* trigonal As₂GaIn(11-20) (P3m1), 8.3 Å film: GGA-PBEsol ionization potential 5.14 eV